Simulation summary

Formula & Symmetry & Case & Theory & Remark & Result \\
\hline
Ba3SrSb4O14 & Amm2 & - & AM05 & doubtful: it includes the strain energy of another functional's geometry & formation energy -1.9 eV per atom \\
CaLa2Si2 & P4/mbm, #127 & neutral Si vacancy, supercell size: 30 atoms, reference: pure elements & LDA & doubtful: it includes the strain energy of another functional's geometry & formation energy 2.3 eV \\
Ru7Rh2Pt & P-6m2 & - & HSE06 & - & density of states within about 0.4 eV of the Fermi level 0.756 states/eV per atom \\
Ga4NAs2Sb & I-42m, #121 & - & PET-OMat-S+D3(BJ) (machine-learned potential) & - & elastic constant C44 61.14 GPa; Poisson's ratio (Hill average) 0.257; longitudinal speed of sound in a polycrystal 4.924 km/s; transverse speed of sound in a polycrystal 2.815 km/s; elastic Debye temperature 340.4 K \\